DFT results

| Compound | Symmetry | Case | Theory | Remark | Result |
|---|---|---|---|---|---|
| orthorhombic ordered LaAs<sub>0.5</sub>Sb<sub>0.5</sub> | #74 | - | PET-OMAD-S (machine-learned potential) | - | transverse wave speed c<sub>T</sub> in a polycrystalline solid 1.454 km/s; Debye temperature Θ<sub>D</sub> from the average sound velocity 155.2 K |
| tetragonal TbPdAl<sub>5</sub> | #123 | - | GGA-PBEsol | - | transverse wave speed c<sub>T</sub> in a polycrystalline solid 3.509 km/s; Debye temperature Θ<sub>D</sub> from the average sound velocity 442.5 K |
| orthorhombic CaPd<sub>5</sub>AlGa | #65 | - | PET-OMAD-S (machine-learned potential) | - | transverse wave speed c<sub>T</sub> in a polycrystalline solid 2.394 km/s; Debye temperature Θ<sub>D</sub> from the average sound velocity 320.7 K |
| orthorhombic ordered ZnSe<sub>0.125</sub>Te<sub>0.875</sub> | #25 | - | GGA-PBEsol | - | transverse wave speed c<sub>T</sub> in a polycrystalline solid 2.075 km/s; Debye temperature Θ<sub>D</sub> from the average sound velocity 229.3 K |
| LaSi3 | Pm-3m | - | GGA-PBEsol | - | transverse wave speed c<sub>T</sub> in a polycrystalline solid 3.404 km/s; Debye temperature Θ<sub>D</sub> from the average sound velocity 419.8 K; elastic modulus C<sub>11</sub> 147.9 GPa; elastic modulus C<sub>12</sub> 53.02 GPa; elastic modulus C<sub>13</sub> 56.21 GPa; elastic modulus C<sub>33</sub> 140.6 GPa |
| trigonal CrIrGa | #156 | - | GGA-PBEsol | doubtful | transverse wave speed c<sub>T</sub> in a polycrystalline solid 2.245 km/s; Debye temperature Θ<sub>D</sub> from the average sound velocity 317.4 K |
| tetragonal Mn<sub>2</sub>Ti<sub>2</sub>CSi<sub>2</sub> | #139 | in the unit cell of Mn<sub>2</sub>Zr<sub>2</sub>CSi<sub>2</sub> | GGA-PBEsol | - | transverse wave speed c<sub>T</sub> in a polycrystalline solid 4.074 km/s; Debye temperature Θ<sub>D</sub> from the average sound velocity 562.4 K |
| monoclinic RbGaP | #12 | - | GGA-PBEsol | - | transverse wave speed c<sub>T</sub> in a polycrystalline solid 2.216 km/s; Debye temperature Θ<sub>D</sub> from the average sound velocity 250.3 K |
| W2VO6 | P42/mnm | - | HSE06 | - | transverse wave speed c<sub>T</sub> in a polycrystalline solid 3.910 km/s; Debye temperature Θ<sub>D</sub> from the average sound velocity 589.2 K |
| cubic PdHgIn<sub>4</sub> | #227 | - | PET-MAD-S 1.6 (machine-learned potential) | - | transverse wave speed c<sub>T</sub> in a polycrystalline solid 1.399 km/s; Debye temperature Θ<sub>D</sub> from the average sound velocity 162.7 K |
| monoclinic strontium pyroniobate (Sr<sub>2</sub>Nb<sub>2</sub>O<sub>7</sub>) | #12 | - | r²SCAN | - | transverse wave speed c<sub>T</sub> in a polycrystalline solid 2.344 km/s; Debye temperature Θ<sub>D</sub> from the average sound velocity 301.0 K |
| hexagonal RuGe | #191 | in the unit cell of FeGe | r²SCAN | - | transverse wave speed c<sub>T</sub> in a polycrystalline solid 2.752 km/s; Debye temperature Θ<sub>D</sub> from the average sound velocity 377.4 K |
| tetragonal MgAu<sub>2</sub>CoC | #123 | - | GGA-PBEsol | - | transverse wave speed c<sub>T</sub> in a polycrystalline solid 1.672 km/s; Debye temperature Θ<sub>D</sub> from the average sound velocity 233.7 K |
| hexagonal YRu<sub>2</sub>Hg<sub>3</sub> | #191 | in the unit cell of YRu<sub>2</sub>Zn<sub>3</sub> | r²SCAN | - | transverse wave speed c<sub>T</sub> in a polycrystalline solid 2.469 km/s; Debye temperature Θ<sub>D</sub> from the average sound velocity 326.6 K |
| tetragonal Fe<sub>5</sub>Pt<sub>4</sub>Mn | #123 | - | r²SCAN | - | transverse wave speed c<sub>T</sub> in a polycrystalline solid 2.493 km/s; Debye temperature Θ<sub>D</sub> from the average sound velocity 346.0 K |
| Fe2Al3 | P-3m1 | - | LDA | not the ground state; doubtful | transverse wave speed c<sub>T</sub> in a polycrystalline solid 3.507 km/s; Debye temperature Θ<sub>D</sub> from the average sound velocity 486.8 K |
| tetragonal Co<sub>3</sub>Pt<sub>4</sub>Cu | #123 | - | HSE06 | - | transverse wave speed c<sub>T</sub> in a polycrystalline solid 2.032 km/s; Debye temperature Θ<sub>D</sub> from the average sound velocity 281.7 K |
| UPt2Al3 | P6/mmm | - | GGA-PBEsol | not the ground state | transverse wave speed c<sub>T</sub> in a polycrystalline solid 2.585 km/s; Debye temperature Θ<sub>D</sub> from the average sound velocity 333.1 K |
| tetragonal Fe<sub>2</sub>NiPd | #123 | - | r²SCAN | - | transverse wave speed c<sub>T</sub> in a polycrystalline solid 2.844 km/s; Debye temperature Θ<sub>D</sub> from the average sound velocity 408.8 K |
| tetragonal manganese mononitride (MnN) | #139 | - | BEEF-vdW | - | transverse wave speed c<sub>T</sub> in a polycrystalline solid 4.315 km/s; Debye temperature Θ<sub>D</sub> from the average sound velocity 683.2 K |
| tetragonal Mn<sub>2</sub>CoGe | #123 | - | HSE06 | doubtful: it relaxed to a cell whose proportions differ from the given one's by over 8% | transverse wave speed c<sub>T</sub> in a polycrystalline solid 2.973 km/s; Debye temperature Θ<sub>D</sub> from the average sound velocity 396.7 K |
| tetragonal Fe<sub>6</sub>Co<sub>3</sub>PdNi<sub>2</sub> | #123 | - | GGA-PBEsol | - | transverse wave speed c<sub>T</sub> in a polycrystalline solid 2.776 km/s; Debye temperature Θ<sub>D</sub> from the average sound velocity 413.5 K |
| monoclinic FeCo<sub>2</sub>Pt<sub>5</sub> | #8 | - | PET-OMat-S (machine-learned potential) | - | transverse wave speed c<sub>T</sub> in a polycrystalline solid 2.312 km/s; Debye temperature Θ<sub>D</sub> from the average sound velocity 316.0 K |
| PdPt3Si4 | P-1 | - | PET-OMat-S (machine-learned potential) | - | transverse wave speed c<sub>T</sub> in a polycrystalline solid 2.412 km/s; Debye temperature Θ<sub>D</sub> from the average sound velocity 324.7 K |
| CsLiHgF6 | P-31c | - | PET-MAD-S 1.6 (machine-learned potential) | - | transverse wave speed c<sub>T</sub> in a polycrystalline solid 1.356 km/s; Debye temperature Θ<sub>D</sub> from the average sound velocity 171.4 K |
| trigonal ordered Cr<sub>3</sub>Sn<sub>0.5</sub>Si<sub>0.5</sub> | #143 | - | PET-OMat-S (machine-learned potential) | - | transverse wave speed c<sub>T</sub> in a polycrystalline solid 3.834 km/s; Debye temperature Θ<sub>D</sub> from the average sound velocity 545.9 K |
| rhombohedral Fe<sub>3</sub>Ni | #166 | - | GGA-PBEsol | - | transverse wave speed c<sub>T</sub> in a polycrystalline solid 3.059 km/s; Debye temperature Θ<sub>D</sub> from the average sound velocity 458.2 K |
| tetragonal Co<sub>5</sub>PbGe | #123 | - | GGA-PBEsol | - | transverse wave speed c<sub>T</sub> in a polycrystalline solid 1.815 km/s; Debye temperature Θ<sub>D</sub> from the average sound velocity 260.3 K |
| orthorhombic ordered Mg<sub>0.75</sub>Zn<sub>0.25</sub>S<sub>0.25</sub>Te<sub>0.25</sub>Se<sub>0.5</sub> | #38 | in the unit cell of Cd<sub>3</sub>ZnSTeSe<sub>2</sub> | GGA-PBEsol | - | transverse wave speed c<sub>T</sub> in a polycrystalline solid 2.221 km/s; Debye temperature Θ<sub>D</sub> from the average sound velocity 245.8 K |
| tetragonal CsV<sub>2</sub>S<sub>2</sub>O | #123 | - | GGA-PBEsol | - | transverse wave speed c<sub>T</sub> in a polycrystalline solid 3.130 km/s; Debye temperature Θ<sub>D</sub> from the average sound velocity 388.6 K |
| tetragonal Cr<sub>6</sub>AlSi | #123 | - | r²SCAN | doubtful | transverse wave speed c<sub>T</sub> in a polycrystalline solid 3.964 km/s; Debye temperature Θ<sub>D</sub> from the average sound velocity 557.3 K |
| tetragonal Cr<sub>7</sub>Ir | #123 | - | GGA-PBEsol | doubtful | transverse wave speed c<sub>T</sub> in a polycrystalline solid 3.523 km/s; Debye temperature Θ<sub>D</sub> from the average sound velocity 515.6 K |